Calculated properties

Q: What does rev-vdW-DF2 give for the band of the bend of CH bonded to two C and Hf (mixed with the C-C stretch of CH bonded to two C and Hf; the 4th highest in wavenumber of 6 such; 2 modes per cell) at the reacting site after the step O-H* + (O)2Hf(C5H5)(NMe2)* → (O)3Hf(C5H5)* + HNMe2 (earlier: HfCp(NMe2)3 binds at O-H and loses NMe2 as HNMe2, then the grafted group loses NMe2 as HNMe2 to another O-H) on amorphous SiO2 with 4.1 OH/nm² (slab model with a cell area of 1.5 nm²) (remark: such values missed their lab check in r2SCAN+rVV10; one small patch, and a learned potential made the glass; the product may have lower forms)?
A: The intensity-weighted band centre (harmonic) is 1008 cm^-1.